Calculated properties

(101) surface of α-cristobalite SiO$_2$ bearing 2.4 trimethylsiloxy and 2.4 OH groups per square nanometer, surface Si atom (bonded to O and 2 C, and to O of the adsorbate; 1.3 Å below the adsorbate-free surface's top heavy atom) beside reacted N2O (turned into CH3N2O (with CH3 from the slab, on Si)), areal coverage of 0.61 per square nanometer by r2SCAN+rVV10 (remark: one of several forms of this termination; other products may be lower) → Si–O bond length 1.64 angstrom, Si–C bond length 1.85 angstrom, silicon–oxygen bond distance to the adsorbate 1.69 angstrom